First-principles data

Q: What does DFT (r2SCAN) give for Sr6In4Pb intermetallic (P4/mmm, #123)?
A: The ΔEf is -0.55 eV atom⁻¹.

Task: estimate the DFT (r2SCAN) result for the sodium zinc phosphide NaZn4P3 (R-3m, #166).
Answer: ΔEf -0.39 eV atom⁻¹

Q: What does DFT (r2SCAN) give for Ca2PtTiO6 (P21/c)?
A: The ΔEf is -2.60 eV atom⁻¹.

Q: What does DFT (r2SCAN) give for Rh2IrZnAl2 intermetallic (Amm2, #38)?
A: The ΔEf is -0.93 eV atom⁻¹.

Q: What does DFT (r2SCAN) give for the lutetium nickel silicide LuNiSi2 (Cmcm, #63)?
A: The ΔEf is -0.81 eV atom⁻¹.

Task: estimate the r2SCAN+rVV10 result for GeIr2Se2S (P21, #4).
Answer: ΔEf -0.45 eV atom⁻¹

Q: What does hybrid DFT (HSE06) give for gallium antimonate (GaSbO4) (P2/c, #13)?
A: The ΔEf is -1.62 eV atom⁻¹.

Task: estimate the DFT-PBEsol result for the gold lead silicide Au3PbSi (Amm2, #38).
Answer: ΔEf -0.05 eV atom⁻¹

Task: estimate the DFT-PBE result for the strontium gold antimonide SrAuSb (P-6m2, #187).
Answer: ΔEf -0.86 eV atom⁻¹

Q: What does DFT (r2SCAN) give for the scandium tantalum nitride ScTaN2 (R-3m, #166)?
A: The ΔEf is -1.72 eV atom⁻¹.

Q: What does DFT (r2SCAN) give for the thallium barium lead oxide TlBa2PbO6 (R-3, #148)?
A: The ΔEf is -1.69 eV atom⁻¹.

Q: What does DFT (r2SCAN) give for the thallium antimonide Tl2Sb (P-62m, #189) (spin-unpolarized)?
A: The ΔEf is -0.01 eV atom⁻¹.

Task: estimate the r2SCAN+rVV10 result for LiCa4B3N6 (Im-3m, #229).
Answer: ΔEf -1.39 eV atom⁻¹

Task: estimate the r2SCAN+rVV10 result for V-phase Sc2AlSi2.
Answer: ΔEf -0.76 eV atom⁻¹

Q: What does DFT (r2SCAN) give for the ytterbium gold indium germanide Yb3AuIn3Ge2 (P-62m, #189)?
A: The ΔEf is -0.71 eV atom⁻¹.

Q: What does DFT (r2SCAN) give for the strontium yttrium copper selenide SrYCuSe3 (Cmcm, #63)?
A: The ΔEf is -1.80 eV atom⁻¹.

Q: What does DFT (r2SCAN) give for LiB2C2 (Pmm2, #25)?
A: The ΔEf is -0.08 eV atom⁻¹.

Task: estimate the r2SCAN+rVV10 result for the potassium nickel phosphide K3Ni2P2 (C2/m, #12).
Answer: ΔEf -0.45 eV atom⁻¹

Q: What does r2SCAN+D4 give for NbHS2 (P63/mmc, #194)?
A: The ΔEf is -1.00 eV atom⁻¹.

Task: estimate the DFT (r2SCAN) result for Ca2Ge3Te5 (Cm, #8).
Answer: ΔEf -0.74 eV atom⁻¹

Q: What does DFT (r2SCAN) give for β-hafnium oxyphosphate?
A: The ΔEf is -3.12 eV atom⁻¹.

Q: What does DFT (r2SCAN) give for Rb2Pd3S4 (Fmmm)?
A: The ΔEf is -0.86 eV atom⁻¹.

Q: What does DFT (r2SCAN) give for Rb2MoO3(SeO3) (R3m, #160)?
A: The ΔEf is -1.76 eV atom⁻¹.

Q: What does r2SCAN+rVV10 give for Y2CI2 (P-3m1)?
A: The ΔEf is -1.21 eV atom⁻¹.

Task: estimate the DFT-PBEsol result for CaPdH (P213).
Answer: ΔEf -0.46 eV atom⁻¹

Task: estimate the DFT (r2SCAN) result for SrVO3F (Pnma, #62).
Answer: ΔEf -3.16 eV atom⁻¹

Task: estimate the r2SCAN+rVV10 result for the lutetium silver telluride LuAgTe2 (P-421m, #113).
Answer: ΔEf -0.99 eV atom⁻¹

Task: estimate the rev-vdW-DF2 result for GeBr5Cl (C2, #5).
Answer: ΔEf -0.38 eV atom⁻¹

Q: What does DFT (r2SCAN) give for the ruthenium silicide Ru2Si (Pnma, #62)?
A: The ΔEf is -0.40 eV atom⁻¹.

Q: What does DFT (r2SCAN) give for the calcium iridium germanide CaIrGe2 (Cmcm, #63)?
A: The ΔEf is -0.65 eV atom⁻¹.

Q: What does DFT (r2SCAN) give for NaSb3O4I2 (Amm2, #38)?
A: The ΔEf is -1.25 eV atom⁻¹.

Q: What does r2SCAN+rVV10 give for the lithium beryllium nitride LiBeN (P21/c, #14)?
A: The ΔEf is -1.02 eV atom⁻¹.